Computed values

As measured, Hf2TlC (P63/mmc) has a = 3.32, c = 14.63 Å (Cr2AlC type (H-phase)). Hf$_2$TlC MAX phase was studied in r2SCAN, where its a-axis lattice constant equals 3.329 Å and its c equals 14.74 Å. A Ge$_\text{Si}$ center in Zr$_3$C$_2$Si in P6$_3$/mmc, no. 194 (on 1 of 8 sublattice sites) was studied in r2SCAN, where its a-axis lattice constant equals 3.345 Å, its c equals 18.88 Å, its average distance from the dopant site to its 6 nearest neighbors equals 2.872 Å and its relative change in mean atomic volume equals 0.175 %. Within r2SCAN, NbWMo$_6$ in P4/mmm, no. 123 is found to have an a-axis lattice constant of 4.482 Å and a c of 6.340 Å. Experiment gives Nb3S4 (P63/m) a = 9.581, c = 3.375 Å (hexagonal). Nb$_3$S$_4$ in P6$_3$/m, no. 176 was studied in r2SCAN, where its a-axis lattice constant equals 9.618 Å, its c equals 3.395 Å, its theoretical density equals 4.969 g/cm3, its mean nearest-neighbor separation equals 2.477 Å and its average bond length from Nb to its 8 closest atoms equals 2.621 Å. Within r2SCAN, CsGaP in Immm, no. 71 is found to have an a-axis lattice constant of 3.840 Å, a lattice constant b of 9.672 Å, a c of 10.70 Å, a theoretical density of 3.903 g/cm3, a mean nearest-neighbor separation of 2.755 Å and a smallest interatomic separation of 2.301 Å. Mg$_2$Zn$_3$Se$_4$Te in Cm, no. 8 was studied in PBEsol, where its a-axis lattice constant equals 7.123 Å, its lattice constant b equals 4.121 Å, its c equals 17.23 Å, its theoretical density equals 4.563 g/cm3, its mean nearest-neighbor separation equals 2.494 Å and its average bond length from Zn to its 4 closest atoms equals 2.480 Å. Within r2SCAN, Cr substituting for Ru in LaRuSbO6 in P312 (1 in 6) is found to have an a-axis lattice constant of 5.257 Å, a c of 5.190 Å, an average distance from the dopant site to its 6 nearest neighbors of 2.000 Å and a relative change in mean atomic volume of -0.441 %. Measurements on SiC (P63mc) find a = 3.079, c = 20.147 Å (8H). Within HSE06, 8H-carborundum is found to have an a-axis lattice constant of 3.074 Å and a c of 20.10 Å. Within HSE06, Te substituting for S in RbTlS in P3m1 (1 in 9) is found to have an a-axis lattice constant of 4.421 Å, a c of 6.379 Å, an average distance from the dopant site to its 6 nearest neighbors of 3.438 Å and a relative change in mean atomic volume of 1.626 %. YIrO$_4$ in P2$_1$/c, no. 14 was studied in r2SCAN, where its a-axis lattice constant equals 7.548 Å, its lattice constant b equals 5.302 Å, its c equals 7.321 Å, its theoretical density equals 7.922 g/cm3, its mean nearest-neighbor separation equals 1.986 Å and its β (conventional cell) equals 99.04 °. A La$_\text{Ca}$ center in CaNbPd$_6$ in P4/mmm, no. 123 (on 1 of 4 sublattice sites) was studied in r2SCAN, where its a-axis lattice constant equals 4.018 Å, its c equals 8.073 Å, its average distance from the dopant site to its 12 nearest neighbors equals 2.935 Å and its relative change in mean atomic volume equals 1.063 %. Within r2SCAN, Ca$_3$Mg$_8$La in R3m, no. 160 is found to have an a-axis lattice constant of 6.219 Å and a c of 30.45 Å. KSrRhH$_6$ in F-43m, no. 216 was studied in r2SCAN, where its a-axis lattice constant equals 7.732 Å. Within r2SCAN, a Co$_\text{Ag}$ center in 2H delafossite silver aluminium oxide (on 1 of 8 sublattice sites) is found to have an a-axis lattice constant of 2.876 Å, a c of 12.16 Å, an average distance from the dopant site to its 2 nearest neighbors of 1.932 Å and a relative change in mean atomic volume of -1.008 %. Li substituting for Au (next to 6 Ga and 3 Sc) in ScAuGa in P31m (1 in 9) was studied in r2SCAN, where its a-axis lattice constant equals 7.374 Å, its c equals 3.436 Å, its average distance from the dopant site to its 9 nearest neighbors equals 2.707 Å and its relative change in mean atomic volume equals -1.186 %. Within r2SCAN, Sr$_3$IrN$_3$ in P6$_3$/m, no. 176 is found to have an a-axis lattice constant of 7.685 Å and a c of 5.297 Å. Within r2SCAN, Zn$_5$In$_2$S$_8$ in I-4m2, no. 119 is found to have an a-axis lattice constant of 7.691 Å and a c of 10.96 Å. Within r2SCAN, SnGa2O4 in Ama2 is found to have an a-axis lattice constant of 8.458 Å, a lattice constant b of 9.566 Å and a c of 5.160 Å. Within r2SCAN, a Zr$_\text{Ti}$ center (3-fold site) in Ti$_8$SiC$_3$ in R-3m, no. 166 (on 1 of 16 sublattice sites) is found to have an a-axis lattice constant of 6.205 Å, a c of 16.22 Å, an average distance from the dopant site to its 3 nearest neighbors of 2.314 Å and a relative change in mean atomic volume of 1.413 %. A La$_\text{Ca}$ center in Sr$_2$CaCu$_2$ in P4/mbm, no. 127 (on 1 of 6 sublattice sites) was studied in r2SCAN, where its a-axis lattice constant equals 8.065 Å, its c equals 4.615 Å, its average distance from the dopant site to its 4 nearest neighbors equals 3.224 Å and its relative change in mean atomic volume equals -0.014 %. LaAuCuGa$_2$ in P4/nmm, no. 129 was studied in r2SCAN, where its a-axis lattice constant equals 4.356 Å, its c equals 10.24 Å, its theoretical density equals 9.204 g/cm3, its mean nearest-neighbor separation equals 2.650 Å and its smallest interatomic separation equals 2.412 Å. Within r2SCAN, Hg substituting for Cd (site 3 of 4) in MgCd4Zn3S8 in Pm (1 in 8) is found to have an a-axis lattice constant of 5.649 Å, a lattice constant b of 3.986 Å, a c of 16.17 Å, an average distance from the dopant site to its 4 nearest neighbors of 2.548 Å and a relative change in mean atomic volume of 0.143 %. Within HSE06, a Pd$_\text{Sn}$ center in tetragonal rutile tin(IV) oxide (on 1 of 8 sublattice sites) is found to have an a-axis lattice constant of 4.723 Å, a c of 3.179 Å, an average distance from the dopant site to its 6 nearest neighbors of 2.001 Å and a relative change in mean atomic volume of -1.653 %. Within r2SCAN, Au in I4/mmm is found to have an a-axis lattice constant of 2.907 Å and a c of 4.152 Å.